LDA run on monoclinic platinum palladium silicide PtPdSi2 (P21/m, monoclinic) (remark: doubtful: it includes the strain energy of another functional's geometry) finished: energy of formation = -0.69 eV/atom
PET-OMat-S (machine-learned potential) run on cubic TiRu3 intermetallic (Pm-3m, cubic) finished: shear modulus (Hill average) = 92.95 GPa, Young's modulus (Hill average) = 244.5 GPa, elastic constant C11 = 303.7 GPa, elastic constant C12 = 179.0 GPa, elastic constant C44 = 121.5 GPa, Poisson's ratio (Hill average) = 0.315
r2SCAN run on CoPd3Ge2 (P3m1), on the lattice of CoNi3Ge2 finished: density of states within about 0.4 eV of the Fermi level = 0.442 states/eV per atom
PBEsol run on monoclinic Nb2V6SiGe3 (C2, monoclinic) finished: density = 7.097 g/cm³, mean distance to the nearest neighbour = 2.500 Å, lattice constant a = 8.353 Å, lattice constant b = 8.130 Å, lattice constant c = 5.082 Å, β of the conventional cell = 90.04 °
r2SCAN run on Mg4SeSTe2 (Ama2) finished: hole mass (harmonic mean over directions) = 0.532 m_e, energy relative to the I-4 order = 21.30 meV/atom
HSE06 run on trigonal WMoSSe2Te (P3m1, trigonal) (remark: doubtful: it includes the strain energy of another functional's geometry) finished: energy of formation = -0.55 eV/atom
r2SCAN+rVV10+SOC run on monoclinic GeCl3F3Si (C2/m, monoclinic), under 1 GPa finished: volume = 20.9 Å³/atom
LDA run on tetragonal TaMoCo5Ni intermetallic (P4/mmm, tetragonal) finished: net moment = 0.00 μB/atom
r2SCAN run on trigonal HgMg2S2Te (P3m1, trigonal), +0.5% uniaxial strain parallel to [0001] finished: volume = 26.9 Å³/atom
MACE-MPA-0 (machine-learned potential) run on Co8Pt (I4/mmm) finished: elastic constant C44 = 144.7 GPa, Poisson's ratio (Hill average) = 0.275, longitudinal speed of sound in a polycrystal = 5.788 km/s, transverse speed of sound in a polycrystal = 3.224 km/s, elastic Debye temperature = 472.9 K
r2SCAN run on tetragonal Os4Pt5 intermetallic (I4/mmm, tetragonal) finished: bulk modulus = 322 GPa
MS2 run on rhombohedral Ca2Rh3Pt intermetallic (R-3m, rhombohedral) finished: calculated band gap = 0.00 eV
PBEsol run on hexagonal nickel telluride Ni2Te (P63/mmc, hexagonal) finished: elastic constant C33 = 164.0 GPa, elastic constant C44 = 54.53 GPa, Poisson's ratio (Hill average) = 0.409, longitudinal speed of sound in a polycrystal = 4.342 km/s, transverse speed of sound in a polycrystal = 1.703 km/s, elastic Debye temperature = 232.5 K
MS-B86bl run on triclinic AuSe2Br6 (P-1, triclinic) (remark: doubtful: it includes the strain energy of another functional's geometry) finished: energy of formation = -0.04 eV/atom
PBEsol run on tetragonal potassium aluminum selenide KAlSe2 (I4/mcm, tetragonal), ε_biax = +1.2% in the (001) plane finished: mean electron mass = 0.22 m_e
PBEsol run on monoclinic SnPbCd6Se6Te2 (Pm, monoclinic), constrained to the SnPbGe6Se6Te2 lattice finished: density of states within about 0.4 eV of the Fermi level = 0.147 states/eV per atom
HSE06 run on Y3Pd2In3 (P-62m), -1.6% biaxial strain in the (0001) plane finished: calculated band gap = 0.00 eV
PBEsol run on trigonal Rh2Al2Sn intermetallic (P-3m1, trigonal) finished: elastic constant C33 = 255.5 GPa, elastic constant C44 = 52.46 GPa, Poisson's ratio (Hill average) = 0.321, longitudinal speed of sound in a polycrystal = 5.654 km/s, transverse speed of sound in a polycrystal = 2.901 km/s, elastic Debye temperature = 379.2 K
HSE06+D3 run on monoclinic C4H10N4O2 (P21/c, monoclinic) finished: calculated band gap = 5.81 eV
rVV10 run on C6H6Br2As2O (P-1) finished: energy of formation = -0.06 eV/atom
r2SCAN run on tetragonal Hf5Fe4Ga intermetallic (P4/mmm, tetragonal) finished: density of states within about 0.2 eV of the Fermi level = 0.562 states/eV per atom, largest spin moment on one atom = 1.340 μB
PBEsol run on MgBeCd2Te4 (P3m1), on the lattice of MgBeZn2Te4 (remark: doubtful) finished: mean electron mass = 0.15 m_e
PBEsol run on monoclinic strontium vanadium oxide Sr3V2O8 (C2, monoclinic) finished: shortest distance from V to its first shell of neighbours = 1.698 Å, longest distance from V to its first shell of neighbours = 1.717 Å
r2SCAN+D3(BJ) run on monoclinic SiH3F (P21/c, monoclinic), under +2.25% shear between [001] and [010] (remark: doubtful) finished: hole mass (harmonic mean over directions) = 2.354 m_e